Computed values

Compound, Symmetry, System, Theory, Theoretical band gap [eV]
Ni4Y2MgSi3, P-4m2, "(110) plane strained biaxially by +1.5%, remaining dimensions unchanged", HSE12, 0.00
MgV5O12, C2, -1% uniaxial strain along [100], HSE12s, 1.68